Simulation summary

Calculations on CuBeO2 (space group #131) with r2SCAN+U+rVV10 yield a compression modulus of 198 GPa. With r²SCAN, we obtain for CrCoAl2 (space group #123) a mean atomic volume of 13 Å3/atom. Calculations on ZnTiN2 (space group P4/nmm) with r²SCAN yield a magnetic moment per atom of 0.0 Bohr magnetons per atom. With r2SCAN+rVV10, we obtain for CuSnP (space group #62) a ΔHf of 0.0 eV atom⁻¹. With r2SCAN+rVV10, we obtain for NiGaSbS4 (space group #156) a mean atomic volume of 20 Å3/atom. With r2SCAN+rVV10, we obtain for CuSc2O3(TeO3) (space group Pc) a mean atomic volume of 12 Å3/atom. Calculations on FeNb2O7 (space group #2) with r2SCAN+U+rVV10 yield a maximum local moment m_max of 3.89 Bohr magnetons, a μ0M of 0.04 T and a magnetic energy difference ΔE = E_other − EFM (lowest-energy other order) of -81 meV per magnetic atom. Calculations on CuAl2O4 (space group #141) with DFT (HSE06) yield an energy gap Eg of the HSE06 starting point for one-shot GW of 3.05 eV. Calculations on Ga2ZrO5 (space group P2/c) with r²SCAN yield a crystal density of 6.36 g/cm^3, a signed distance to the hull of all other phases (positive above) of 37 meV atom⁻¹ and a cohesive energy Ec of 5.87 eV atom⁻¹. With r2SCAN+rVV10, we obtain for Au7P6 (space group #72) (without spin polarization) a ΔHf of -0.1 eV atom⁻¹. Calculations on Fe2P-type ZrO2 with r²SCAN yield a magnetic moment per atom of 0.0 Bohr magnetons per atom. With r²SCAN, we obtain for InGe2 (space group #164) a mean atomic volume of 25 Å3/atom. With r2SCAN+rVV10, we obtain for Ru2SiO7 (space group #4) a ΔHf of -1.6 eV atom⁻¹. Calculations on Sc4InN5 (space group #12) with r²SCAN yield a ΔHf of -1.7 eV atom⁻¹. With r²SCAN, we obtain for InAl3N4 (space group #8) a magnetic moment per atom of 0.0 Bohr magnetons per atom. With r2SCAN+rVV10, we obtain for ScMg3TiSb4 (space group #143) a ΔHf of -0.6 eV atom⁻¹.